Simulation summary

Compound; Space group; System; Theory; Result; experiment
In4B2P3As3; P3m1; -; GAM; "elastic constant C44 30.95 GPa; Poisson's ratio (Hill average) 0.364; Vickers hardness (empirical estimate) 2.698 GPa; longitudinal speed of sound in a polycrystal 4.167 km/s; transverse speed of sound in a polycrystal 1.929 km/s; elastic Debye temperature 227.4 K"; -
C1 Ge1 Si2; Pmc2₁, No. 26; -0.5% isotropic strain within the (100) plane; PBEsol+SOC; density of states within about 0.2 eV of the Fermi level 0.076 states/eV per atom; -
Nb-In compound Nb₅In₃; Cmmm, No. 65; -; PET-OMAD-S (machine-learned potential); formation energy 0.01 eV/atom; -
Bi4 La5 Sb1; I4/m, No. 87; -; GGA-PBEsol; volume 34.8 Å³/atom; -
dicobalt carbide (Co₂C); Pbcn, No. 60; at the lattice parameters of Co₂N; SevenNet-l3i5 (machine-learned potential); bulk modulus 261 GPa; -
2H-SiGe; -; -; GGA-PBEsol; "elastic constant C33 189.7 GPa; elastic constant C44 44.26 GPa; Poisson's ratio (Hill average) 0.221; Vickers hardness (empirical estimate) 8.460 GPa; longitudinal speed of sound in a polycrystal 6.333 km/s; transverse speed of sound in a polycrystal 3.788 km/s"; -
SnSi₃ (tin silicide); P-4m2, No. 115; -; SCAN+rVV10; volume 23.2 Å³/atom; -
Co-Ni-Cu-Sn compound Co₂NiCu₃Sn₂; Pm, No. 6; uniaxial strain ∥ [001]: +1%; GGA-PBEsol; volume 13.0 Å³/atom; -
CsRb4CuSb2; R-3m; +0.75% shear strain between [0001] and [1-100]; HSE; calculated band gap 1.33 eV; -
CaMnF6; P312; -; rSCAN; largest spin moment on one atom 2.506 μB; -
Na6Si2O7; C2/m; -; MACE-MPA-0 (machine-learned potential); formation energy -2.25 eV/atom; Na6Si2O7 (phase not stated): formation enthalpy = -3632 kJ/mol, or -2.5095 eV/atom (298 K)
Ta-V-Mo-Ga compound TaVMoGa₄; I-4m2, No. 119; -; r2SCAN+SOC; formation energy -0.16 eV/atom; -